Calculated properties

1. paramelaconite (Cu4O3), neutral V_{Cu} center (2-fold site), 28-atom supercell, Cu-rich conditions: GGA-PBEsol (remark: doubtful: it includes the strain energy of another functional's geometry) defect formation enthalpy ΔH_f 0.87 eV
2. GeSi2N4 (I-42d), neutral Si vacancy, 28-atom cell, from the pure elements: r²SCAN (remark: doubtful: it includes the strain energy of another functional's geometry) defect formation enthalpy ΔH_f 10.59 eV
3. NbWS4 (R3m), neutral V_{W} center, 24-atom supercell, elemental reference states: PBE+D3(BJ) defect formation enthalpy ΔH_f 6.26 eV
4. ThCu2H2 (P6/mmm), neutral V_{Th} center, 30-atom supercell, elemental reference states: r²SCAN defect formation enthalpy ΔH_f 4.50 eV
5. HfGe2SiO8 (P2), neutral O vacancy (next to 1 Ge, 1 Hf and 1 Si), 24-atom cell, from the pure elements: RPBE (remark: doubtful: it includes the strain energy of another functional's geometry) defect formation enthalpy ΔH_f 4.79 eV
6. tetragonal PbTiO3, neutral V_{Ti} center, 30-atom supercell, elemental reference states: LDA (remark: doubtful: it includes the strain energy of another functional's geometry) defect formation enthalpy ΔH_f 12.22 eV
7. RbNiCl3 (P63/mmc), neutral V_{Ni} center, 30-atom supercell, elemental reference states: PET-OMat-S (machine-learned potential) defect formation enthalpy ΔH_f 1.81 eV
8. TaCu (R-3m), neutral H_{i} center, 32-atom supercell, Cu-rich conditions: SevenNet-l3i5 (machine-learned potential) defect formation enthalpy ΔH_f -0.39 eV
9. InGaAlAs3 (P3m1), neutral In_{Al} center, 24-atom supercell, elemental reference states: r²SCAN (remark: doubtful: it includes the strain energy of another functional's geometry) defect formation enthalpy ΔH_f 0.50 eV
10. Cs2SnI6 (Fm-3m), neutral Cs interstitial, 36-atom cell, from the pure elements: GGA-PBE defect formation enthalpy ΔH_f -1.81 eV
11. Li2MgPb (Fm-3m), neutral V_{Mg} center, 32-atom supercell, elemental reference states: GGA-PBEsol (remark: doubtful) defect formation enthalpy ΔH_f 0.19 eV
12. TaMoS2Se2 (P3m1), neutral V_{Se} center (next to 3 Ta), 24-atom supercell, elemental reference states: SevenNet-l3i5 (machine-learned potential) (remark: doubtful: it includes the strain energy of another functional's geometry) defect formation enthalpy ΔH_f 1.76 eV
13. SnCSi6 (R3m), neutral C vacancy, 32-atom cell, from the pure elements: vdW-DF-cx (remark: doubtful: it includes the strain energy of another functional's geometry) defect formation enthalpy ΔH_f -0.99 eV
14. YNi2B2C (I4/mmm), neutral V_{B} center, 30-atom supercell, elemental reference states: rev-vdW-DF2 (remark: doubtful: it includes the strain energy of another functional's geometry) defect formation enthalpy ΔH_f 2.06 eV
15. MnO (R-3m), neutral V_{Mn} center, 28-atom supercell, O-rich conditions: GGA-PBEsol defect formation enthalpy ΔH_f -2.78 eV
16. Al2AsSb (C222), neutral V_{Sb} center (site 1 of 2), 24-atom supercell, elemental reference states: PET-OMat-S (machine-learned potential) defect formation enthalpy ΔH_f 3.15 eV